First-principles data

[r²SCAN] Pt5InSi (P4/mmm): shear modulus = 75 GPa, Young's modulus = 202 GPa
[r²SCAN] ErPtSi (Pnma): shear modulus = 70 GPa, Young's modulus = 182 GPa
[r2SCAN+rVV10] NaTaN2 (R-3m): shear modulus = 111 GPa, Young's modulus = 267 GPa
[r2SCAN+rVV10] K2CuTaSe4 (Fddd): shear modulus = 10 GPa, Young's modulus = 27 GPa